Crystal  Case  Method  Remark  Work of cleaving inside the RuAl, leaving its interfacial layer attached [J/m²]
the coincidence interface of RuAl(110) with Ta-terminated WC-type TaN(0001)  matched at 6:10 surface cells, rotated by 24.7°, TaN strained by 1.6% and -0.5%  RPBE  not checked against measurements; an idealized interface  3.54
coincidence interface of RuAl(110) with Al-terminated α-Al2O3(0001)  8:5 coincidence cell, rotation angle 0°, Al$_{2}$O$_{3}$ strained by 2.3% and 0.3%  DFT-PBEsol  not checked against measurements; an idealized interface; a lower structure may exist; the conductor's atoms have changed the termination; the interface was relaxed in a higher electronic state; its electronic or magnetic state is unsure  4.59